First-principles data

Q: What does rev-vdW-DF2 give for Sn2In2Te5 (P-3m1) (ordered P-3m1 structure with 0% unlike-atom pairs)?
A: The ΔHf is -0.27 eV per atom.

Task: estimate the BEEF-vdW result for V5CuC2 (Immm).
Answer: average volume per atom 11.3 Å³ per atom

Q: What does SevenNet-l3i5 (machine-learned potential) give for Pt7NiGe4 (C2/m)?
A: The B0 is 184 GPa.

Task: estimate the HISS result for sodium hydrogen selenide (NaHSe) (P2_1/m).
Answer: calculated electronic band gap 4.03 eV

Task: estimate the r2SCAN result for Bi2YInO6 (Pc) ((001)-plane biaxial strain: -1.2%).
Answer: ΔE vs. the undeformed cell 2.611 meV/atom and ⟨σ∥⟩ (tension positive) -2.211 GPa

Q: What does r2SCAN+rVV10 give for LaTiNO2 (I212121) (+3% biaxial strain in the (001) plane)?
A: The me* is 0.92 mₑ.

Q: What does PET-MAD-S 1.6 (machine-learned potential) give for Na2SiS3 (Cmc21)?
A: The ΔHf is -1.19 eV per atom.

Q: What does r2SCAN+D3(BJ) give for AuCu (Pm-3m) (+2.4% biaxial strain parallel to (001), zero out-of-plane strain)?
A: The average DOS within approximately ±0.2 eV of the Fermi level is 0.302 states/eV per atom and the Fermi velocity averaged over the Fermi surface is 10.86 10⁵ m/s.

Task: estimate the v2-sregTM result for CoNiW2P4 (P-3m1) (pressurized to 4.5 GPa).
Answer: calculated electronic band gap 0.00 eV

Q: What does OFR2 give for Hf5Al (P-62m) (on the lattice of Ti5Al)?
A: The average DOS within approximately ±0.2 eV of the Fermi level is 0.558 states/eV per atom.

Q: What does MACE-MPA-0 (machine-learned potential) give for Mg3Hg2Se5 (I-4m2)?
A: The average volume per atom is 28.7 Å³ per atom.

Task: estimate the r2SCAN result for Ba2SrPbS4 (P2/m) (on the lattice of Ba2SrCaS4) (remark: doubtful).
Answer: hole effective mass (harmonic mean over directions) 0.586 mₑ